optB88-vdW run on hexagonal ordered Ge0.75Si0.25C [P-6m2], neutral germanium vacancy (site 1 of 2), calculated in a cell of 32 atoms (remark: doubtful: the moment doesn't fit the electron count, so bands are partly filled on this k-mesh) finished: total magnetic moment per cell = 1.88 μ_B, maximum local spin moment = 0.259 μ_B
PET-MAD-S 1.6 (machine-learned potential) run on orthorhombic Pt6Mg5Ca [Cmmm] (remark: without LO-TO splitting) finished: highest phonon wavenumber at q = 0 (without LO–TO splitting) = 317 cm^-1
DFT-LDA run on Au3Pt, (110)-oriented slab, ≈8-Å-thick layer, film plane {100} in the underlying cubic frame, outermost Au exchanged for Cu finished: work function Φ = 4.75 eV
SevenNet-0 (machine-learned potential) run on Sr3Bi2O [Cmcm], (110) surface, 3.8 Å film finished: γ_surf = 0.49 J m-2
SevenNet-l3i5+D3(BJ) (machine-learned potential) run on monoclinic Pt2SnO6 [C2/m] finished: formation energy from the elements = -0.80 eV/atom
BEEF-vdW run on Hf3Co4Ge4 [Immm], neutral C interstitial, 33-atom cell finished: DOS within ~0.4 eV of EF = 0.623 states/eV per atom
HSE06 hybrid DFT run on tetragonal PtCs2F4Cl2 [I4/mmm], substitutional barium impurity at the cesium site, site fraction 1/8 finished: theoretical largest eigenvalue gap in the neighborhood of the Fermi level = 2.837 eV, theoretical gap between the highest occupied and lowest unoccupied levels = 0.000 eV, total magnetic moment per cell = 1 μ_B, maximum local spin moment = 0.152 μ_B
SevenNet-l3i5 (machine-learned potential) run on Y2Ni3TiGe4 [P-4m2], Pd substituting for Ni (8-fold site), 1 in 12 finished: energy of substitution = -0.61 eV